Cs3 F7 Ge1 in P4/mbm; r2SCAN; bulk over shear modulus: 2.39; longitudinal sound speed: 2.99 km/s; transverse sound speed: 1.55 km/s; mean sound speed: 1.74 km/s; Debye temperature: 191 K; minimum lattice thermal conductivity: 0.46 W/(m K)
Ga2 Pd1 Sr1 Zn1 in I-4m2; r2SCAN; mean Bader charge (Sr): 1.40 e; mean Bader charge (Pd): -0.84 e; mean Bader charge (Zn): -0.15 e; mean Bader charge (Ga): -0.21 e
Ag1 S3 Sb1 in R-3; r²SCAN+rVV10 shifted to the HSE06 gap; refractive index at 589 nm (across c): 3.81; refractive index at 589 nm (along c): 3.40
Ca1 Cl6 Rb1 Ru1 in P312; HSE06; sizes of the largest moments within atomic spheres (Ru): 0.77 μB
Fe1 Ru4 V3 in R-3m; r2SCAN; magnetic moment: 0.4 μB/atom
Cu1 In1 Mg2 Se4 in Cm; GW (G₀W₀@HSE06); quasiparticle weight at valence top: 0.75; quasiparticle weight at conduction bottom: 0.80
Cl4 Mn1 Na1 Tl1 in P21/m; r²SCAN+U+rVV10; volume: 27 Å³/atom
Al5 Au3 Y2 in Ibam; r2SCAN; formation energy: -0.7 eV/atom